Task: estimate the PBE+D3(BJ) result for MoWSSe3 (space group P3m1, no. 156) (-1.5% biaxial strain in the (0001) plane).
Answer: strain perpendicular to the (0001) plane 0.581 %

Task: estimate the PBE+D3(BJ) result for HfSSe (space group P3m1) (+0.5% biaxial strain in the (0001) plane).
Answer: strain perpendicular to the (0001) plane -0.199 %

Q: What does PBE give for Ti2CN (space group R-3m) (-1% biaxial strain in the (0001) plane)?
A: The strain perpendicular to the (0001) plane is 0.577 %.

Task: estimate the PBE+D3(BJ) result for Mo2S3Se (space group R3m) (-3% biaxial strain in the (0001) plane).
Answer: strain perpendicular to the (0001) plane 1.679 %

Q: What does PBE give for Ba2LaTaO6 (space group R-3) (+3% biaxial strain in the (0001) plane)?
A: The strain perpendicular to the (0001) plane is -2.419 %.

Q: What does PBEsol give for ordered Ga0.5Al0.5P (space group R3m, no. 160) (+1.5% biaxial strain in the (0001) plane)?
A: The strain perpendicular to the (0001) plane is -0.749 %.

Q: What does PBEsol give for Zn3Mg2S4Se (space group R3m, no. 160) (+3% biaxial strain in the (0001) plane)?
A: The strain perpendicular to the (0001) plane is -2.321 %.

Q: What does PBE give for Mg2CdPAs (space group P3m1) (-1.2% biaxial strain in the (0001) plane)?
A: The strain perpendicular to the (0001) plane is 0.791 %.